Simulation summary

compound  system  method  remark  Arrhenius activation energy of the defect diffusivity (q = +2, 100–400 °C) [eV]  log D0 (base 10, D0 in cm²/s) from the Arrhenius relation D = D0 exp(-Ea/kT), q = +2, 100 to 400 °C
an O vacancy in amorphous InGaZnO4 (cooled at 3 K/ps)  168-atom sample no. 4  DD-PBE0 + transition-state theory with r²SCAN prefactors  a learned potential made the glass; not checked against measurements  2.19  0.2